## In$_{2}$CdGeO$_{6}$ [R-3, no. 148]
DFT-LDA results
direction-averaged hole mass m$_{h}$ (harmonic mean): 1.570 m_0

## ZnHgCdSe$_{3}$ [Cm, no. 8]
r2SCAN meta-GGA results
direction-averaged hole mass m$_{h}$ (harmonic mean): 0.148 m_0
highest Γ-point phonon frequency of the simulation cell: 217.1 1/cm
alloy formation enthalpy from the P3m1 parent compounds Hg$_{2}$ZnSe$_{3}$ and Cd$_{2}$ZnSe$_{3}$: 1.780 meV atom⁻¹

## ZnTiN2 [I-42d]
GGA-PBEsol results
direction-averaged hole mass m$_{h}$ (harmonic mean): 0.928 m_0
shear modulus (VRH average): 58.11 GPa
Young's modulus (Voigt–Reuss–Hill average): 156.6 GPa
elastic constant C$_{11}$: 218.6 GPa
elastic constant C$_{12}$: 139.8 GPa

## Pb5Se4Te [R3m]
DFT-LDA results
remark: doubtful: the gap is so narrow that the bands may be inverted
direction-averaged hole mass m$_{h}$ (harmonic mean): 0.427 m_0

## AgK$_{3}$O$_{2}$ [Ibam, no. 72]
GGA-PBEsol results
remark: doubtful
direction-averaged hole mass m$_{h}$ (harmonic mean): 5.005 m_0

## ordered Ga$_{0.5}$Al$_{0.5}$P$_{0.5}$Sb$_{0.5}$ [Pmm2, no. 25]
GGA-PBEsol results
remark: doubtful: the gap is so narrow that the bands may be inverted
direction-averaged hole mass m$_{h}$ (harmonic mean): 0.152 m_0

## Li$_{6}$S$_{2}$Se [I4/mmm, no. 139]
optB88-vdW results
direction-averaged hole mass m$_{h}$ (harmonic mean): 0.760 m_0

## ZnBe$_{3}$Se$_{3}$Te [Pm, no. 6]
r2SCAN meta-GGA results
direction-averaged hole mass m$_{h}$ (harmonic mean): 0.365 m_0

## ordered MgSn$_{0.5}$Ge$_{0.5}$P$_{2}$ [I-4, no. 82]
r2SCAN+rVV10 results
direction-averaged hole mass m$_{h}$ (harmonic mean): 0.332 m_0

## In$_{2}$GaLaO$_{6}$ [R-3, no. 148]
DFT-LDA results
remark: doubtful
direction-averaged hole mass m$_{h}$ (harmonic mean): 1.672 m_0

## ordered Cd$_{0.75}$Zn$_{0.25}$Se$_{0.25}$Te$_{0.75}$ [R3m, no. 160]
r2SCAN meta-GGA results
direction-averaged hole mass m$_{h}$ (harmonic mean): 0.237 m_0

## CaSiAs$_{2}$ [I-42d, no. 122]
GGA-PBEsol results
direction-averaged hole mass m$_{h}$ (harmonic mean): 0.249 m_0